Calculated properties

crystal, system, functional, remark, shortest edge of the pseudocubic cell [Å], middle edge of the pseudocubic cell [Å], longest edge of the pseudocubic cell [Å]
tetragonal (P42/nmc) ZrO2 with Sc on 6.25% of the cation sites and Mo on 3.12% of the cation sites, "stress-free, one quasi-random Zr29Sc2MoO64 cell", PBEsol, not checked against measurements, 5.068, 5.069, 5.168
monoclinic Hf0.5Zr0.5O2 of space group P21/c doped with Nb at a 12.5% cation-site fraction and N at a 6.25% anion-site fraction, "fully relaxed Hf14Zr14Nb4O60N4 supercell, one special quasi-random structure", r2SCAN, not checked against measurements, 5.114, 5.180, 5.308
monoclinic HfO2 (P21/c), "epitaxially strained to the (111) plane of the polar phase at -2% biaxial strain, in its own lowest-energy orientation", PBEsol, not checked against measurements; the monoclinic phase is strongly distorted, 5.019, 5.140, 5.343
antipolar orthorhombic Pbca Hf0.5Zr0.5O2 with a silicon cation fraction of 6.25%, "fully relaxed Hf15Zr15Si2O64 supercell, one special quasi-random structure", r2SCAN, not checked against measurements, 5.009, 5.078, 5.207
antipolar o-ZrO2 (Pbca) with 6.25% Y cation substitution compensated by 1.56% vacancies on the O sublattice, "polar-phase (001) in-plane lattice, ε∥ = +3%, this phase in its lowest-energy epitaxial orientation, single quasirandom Zr30Y2O63 supercell", r2SCAN, not checked against measurements, 4.944, 5.240, 5.454
"P42/nmc tetragonal HfO2, Sm on 6.25% of cation sites, compensating O vacancies on 1.56% of O sites", "fully relaxed Hf30Sm2O63 supercell, one special quasi-random structure", HSE06, "not checked against measurements; the tetragonal cell is distorted, and is tetragonal only on average", 5.092, 5.116, 5.157
tetragonal (P42/nmc) Hf0.5Zr0.5O2 with Sc on 6.25% of the cation sites and compensating vacancies on 1.56% of the O sites, "clamped to the polar phase's (111) plane at -2% biaxial strain, in its own lowest orientation, one quasi-random Hf15Zr15Sc2O63 cell", r2SCAN+rVV10, "not checked against measurements; the tetragonal cell is distorted, and is tetragonal only on average", 5.069, 5.071, 5.196
Mg-doped monoclinic Hf0.5Zr0.5O2 (P21/c) with Mg on 3.12% of cation sites and charge-compensating vacancies on 1.56% of O sites, "polar-phase (001) in-plane lattice, ε∥ = +3%, this phase in its lowest-energy epitaxial orientation, single quasirandom Zr16Hf15MgO63 supercell", LDA, not checked against measurements, 5.051, 5.145, 5.343
t-Hf0.5Zr0.5O2 (P42/nmc), "polar-phase (101) in-plane lattice, ε∥ = +2%, this phase in its lowest-energy epitaxial orientation, single quasirandom Hf16Zr16O64 supercell", PBEsol, "not checked against measurements; the tetragonal cell is distorted, and is tetragonal only on average", 5.053, 5.135, 5.184
polar Pca2₁ phase of ZrO2 with 6.25 cat.% Sc and compensating vacancies on 1.56% of O sites, "polar-phase (001) in-plane lattice, ε∥ = -3%, this phase in its lowest-energy epitaxial orientation, single quasirandom Zr30Sc2O63 supercell", LDA, not checked against measurements, 4.865, 5.045, 5.269
"P42/nmc tetragonal ZrO2, Ni on 6.25% of cation sites, compensating O vacancies on 3.12% of O sites", "fully relaxed Zr30Ni2O62 supercell, one special quasi-random structure", r2SCAN+rVV10, not checked against measurements, 5.071, 5.079, 5.163
antipolar orthorhombic (Pbca) ZrO2 with Nd on 6.25% of the cation sites and compensating vacancies on 1.56% of the O sites, "stress-free, one quasi-random Zr30Nd2O63 cell", r2SCAN+rVV10, not checked against measurements, 5.057, 5.122, 5.283
Mg-doped monoclinic ZrO2 (P21/c) with Mg on 3.12% of cation sites and charge-compensating vacancies on 1.56% of O sites, "polar-phase (111) in-plane lattice, ε∥ = +2%, this phase in its lowest-energy epitaxial orientation, single quasirandom Zr31MgO63 supercell", LDA, not checked against measurements, 4.924, 5.076, 5.289
m-Hf0.5Zr0.5O2 (space group P21/c) with substitutional La at 6.25% and Y at 6.25% of cation sites plus charge-compensating vacancies at 3.12% of O sites, "fully relaxed Hf14Zr14La2Y2O62 supercell, one special quasi-random structure", PBEsol, not checked against measurements, 5.157, 5.230, 5.310
antipolar o-ZrO2 (Pbca) with 6.25% Gd cation substitution compensated by 1.56% vacancies on the O sublattice, "polar-phase (001) in-plane lattice, ε∥ = +1%, this phase in its lowest-energy epitaxial orientation, single quasirandom Zr30Gd2O63 supercell", PBEsol, not checked against measurements, 5.010, 5.128, 5.315
tetragonal (P42/nmc) ZrO2 with Sr on 3.12% of the cation sites and compensating vacancies on 1.56% of the O sites, "clamped to the polar phase's (001) plane at -1% biaxial strain, in its own lowest orientation, one quasi-random Zr31SrO63 cell", PBEsol, not checked against measurements, 5.005, 5.106, 5.214
non-polar orthorhombic (Pbcn) HfO2 with Mg on 3.12% of the cation sites and compensating vacancies on 1.56% of the O sites, "clamped to the polar phase's (111) plane at +3% biaxial strain, in its own lowest orientation, one quasi-random Hf31MgO63 cell", r2SCAN, not checked against measurements, 5.016, 5.220, 5.580
"scandium and tantalum co-doped tetragonal-phase Hf0.5Zr0.5O2 (P42/nmc), at 12.5% and 12.5% of cation sites, respectively", "fully relaxed Hf12Zr12Sc4Ta4O64 supercell, one special quasi-random structure", PBEsol, not checked against measurements, 5.050, 5.053, 5.169
monoclinic Hf0.5Zr0.5O2 of space group P21/c doped with Ta at a 6.25% cation-site fraction and N at a 3.12% anion-site fraction, "fully relaxed Hf15Zr15Ta2O62N2 supercell, one special quasi-random structure", HSE06, not checked against measurements, 5.130, 5.173, 5.311
"(Ga, F)-codoped Hf0.5Zr0.5O2 in the antipolar Pbca structure (6.25% cation and 3.12% anion substitution, respectively)", "fully relaxed Hf15Zr15Ga2O62F2 supercell, one special quasi-random structure", r2SCAN+rVV10, not checked against measurements, 4.998, 5.063, 5.226
Si-doped tetragonal ZrO2 (P42/nmc) with 6.25% of the cation sites substituted, "polar-phase (001) in-plane lattice, ε∥ = -1%, this phase in its lowest-energy epitaxial orientation, single quasirandom Zr30Si2O64 supercell", LDA, "not checked against measurements; the tetragonal cell is distorted, and is tetragonal only on average", 4.954, 5.027, 5.184
centrosymmetric orthorhombic (Pbcn) HfO2 with Al dopants on 6.25% of the metal sites and dopant-compensating vacancies on 1.56% of the O sites, "polar-phase (001) in-plane lattice, ε∥ = 0%, this phase in its lowest-energy epitaxial orientation, single quasirandom Hf30Al2O63 supercell", r2SCAN, not checked against measurements, 5.010, 5.244, 5.587
tetragonal (P42/nmc) HfO2 with Gd on 6.25% of the cation sites and compensating vacancies on 1.56% of the O sites, "stress-free, one quasi-random Hf30Gd2O63 cell", PBEsol, not checked against measurements, 5.067, 5.079, 5.147
Ge-doped tetragonal ZrO2 (P42/nmc) with 3.12% of the cation sites substituted, "fully relaxed Zr31GeO64 supercell, one special quasi-random structure", LDA, not checked against measurements, 5.032, 5.032, 5.092
polar orthorhombic (Pca21) Hf0.5Zr0.5O2 with Ga on 6.25% of the cation sites and compensating vacancies on 1.56% of the O sites, "clamped to the polar phase's (001) plane at +3% biaxial strain, in its own lowest orientation, one quasi-random Hf15Zr15Ga2O63 cell", r2SCAN+rVV10, not checked against measurements, 4.942, 5.178, 5.401
polar Pca2₁ phase of ZrO2 with 6.25 cat.% Al and compensating vacancies on 1.56% of O sites, "polar-phase (001) in-plane lattice, ε∥ = +2%, this phase in its lowest-energy epitaxial orientation, single quasirandom Zr30Al2O63 supercell", PBEsol, not checked against measurements, 4.972, 5.134, 5.345
"P42/nmc tetragonal HfO2, Ca on 3.12% of cation sites, compensating O vacancies on 1.56% of O sites", "polar-phase (001) in-plane lattice, ε∥ = -2%, this phase in its lowest-energy epitaxial orientation, single quasirandom Hf31CaO63 supercell", r2SCAN, not checked against measurements, 4.933, 5.115, 5.146
antipolar orthorhombic Pbca ZrO2 with a titanium cation fraction of 9.38%, "fully relaxed Zr29Ti3O64 supercell, one special quasi-random structure", r2SCAN+rVV10, not checked against measurements, 5.000, 5.060, 5.233
polar Pca2₁ phase of ZrO2 with 6.25 cat.% Ti, "polar-phase (001) in-plane lattice, ε∥ = -3%, this phase in its lowest-energy epitaxial orientation, single quasirandom Zr30Ti2O64 supercell", r2SCAN+rVV10, not checked against measurements, 4.889, 5.106, 5.313
"antipolar Pbca phase of HfO2 with Gd and Ta substituted on 3.12% and 3.12% of the cation sites, respectively", "fully relaxed Hf30GdTaO64 supercell, one special quasi-random structure", LDA, not checked against measurements, 4.957, 5.009, 5.182
Ga-doped monoclinic ZrO2 (P21/c) with Ga on 12.5% of cation sites and charge-compensating vacancies on 3.12% of O sites, "fully relaxed Zr28Ga4O62 supercell, one special quasi-random structure", r2SCAN+rVV10, not checked against measurements, 5.075, 5.201, 5.244
tetragonal (P42/nmc) Hf0.5Zr0.5O2 with Sm on 6.25% of the cation sites and compensating vacancies on 1.56% of the O sites, "stress-free, one quasi-random Hf15Zr15Sm2O63 cell", HSE06, "not checked against measurements; the tetragonal cell is distorted, and is tetragonal only on average", 5.107, 5.112, 5.190